protonolysis reaction SiH₃N(CH₃)₂(g) + PH₃(g) → CH₃N(CH₃)SiH₂PH₂(g) + H₂(g)
functional: PBE0-D3(BJ)//ωB97X-D3(BJ)
remark: the same calculation in ωB97M-V missed its lab check on activation energies
activation enthalpy at 298 K relative to the separated reactants on the singlet surface: 183.6 kJ/mol

the gas-phase protolysis Al(CH3)2Cl + PH3 → Al(CH3)(PH2)Cl + CH4
functional: PBE0-D3(BJ)//ωB97X-D3(BJ)
remark: the same calculation in ωB97M-V missed its lab check on activation energies
activation enthalpy at 298 K relative to the separated reactants on the singlet surface: 73.5 kJ/mol

the gas-phase protolysis Pt(CH3)2(cod) + (CH3)3CNH2 → Pt((CH3)3CNH)(CH3)(cod) + CH4, cod: 1,5-cyclooctadiene
functional: ωB97M-V//ωB97X-D3(BJ)
remark: this method missed its lab check on activation energies
activation enthalpy at 298 K relative to the separated reactants on the singlet surface: 161.2 kJ/mol

vapor-phase ligand metathesis of SiH₃I with AlH₃ giving SiH₄ and AlH₂I
functional: CCSD(T)//ωB97X-D3(BJ)
remark: not checked against measurements; its basis overbinds saddles with such heavy atoms, so the barrier is probably too low
activation enthalpy at 298 K relative to the separated reactants on the singlet surface: 8.8 kJ/mol

protonolysis reaction NbF₃I₂(g) + HI(g) → NbF₂I₃(g) + HF(g)
functional: PBE0-D3(BJ)//ωB97X-D3(BJ)
remark: the same calculation in ωB97M-V missed its lab check on activation energies
activation enthalpy at 298 K relative to the separated reactants on the singlet surface: 27.3 kJ/mol

homogeneous gas reaction in which IrCl(CO)₃ oxidatively adds HI to afford IrHClI(CO)₃
functional: PBE0-D3(BJ)//ωB97X-D3(BJ)
remark: the same calculation in ωB97M-V missed its lab check on activation energies
activation enthalpy at 298 K relative to the separated reactants on the singlet surface: 12.5 kJ/mol

protonolysis reaction SnH₂Cl₂(g) + H₂(g) → SnH₃Cl(g) + HCl(g)
functional: r2SCAN-D4//ωB97X-D3(BJ)
remark: the same calculation in ωB97M-V missed its lab check on activation energies
activation enthalpy at 298 K relative to the separated reactants on the singlet surface: 156.2 kJ/mol

protonolysis reaction WBr₅(g) + CH₃OH(g) → W(CH₃O)Br₄(g) + HBr(g)
functional: r2SCAN-D4//ωB97X-D3(BJ)
remark: the same calculation in ωB97M-V missed its lab check on activation energies; strong spin-orbit coupling is left out
298 K activation enthalpy for the doublet channel measured from the separated-reactant asymptote: -15.6 kJ/mol

protonolysis reaction TaBr₂Cl₃(g) + HCl(g) → TaBrCl₄(g) + HBr(g)
functional: CCSD(T)//ωB97X-D3(BJ)
remark: the same calculation in ωB97M-V missed its lab check on activation energies; its basis overbinds saddles with such heavy atoms, so the barrier is probably too low
activation enthalpy at 298 K relative to the separated reactants on the singlet surface: 13.9 kJ/mol

protonolysis reaction WH₂(O)F₂(g) + H₂(g) → WH₃(O)F(g) + HF(g)
functional: PBE0-D3(BJ)//ωB97X-D3(BJ) (ωB97X-V for some structures)
remark: the same calculation in ωB97M-V missed its lab check on activation energies
activation enthalpy at 298 K relative to the separated reactants on the singlet surface: 98.7 kJ/mol

protonolysis reaction SiClI₃(g) + HI(g) → SiI₄(g) + HCl(g)
functional: PW6B95-D3(BJ)//ωB97X-D3(BJ)
remark: the same calculation in ωB97M-V missed its lab check on activation energies
activation enthalpy at 298 K relative to the separated reactants on the singlet surface: 162.3 kJ/mol

oxidative addition of GeH₄ to Rh(C₂H₄)₂(acac) in the gas phase, giving RhH(C₂H₄)₂(GeH₃)(acac), acac: acetylacetonate
functional: ωB97M-V//ωB97X-D3(BJ)
remark: this method missed its lab check on activation energies
activation enthalpy at 298 K relative to the separated reactants on the singlet surface: 33.5 kJ/mol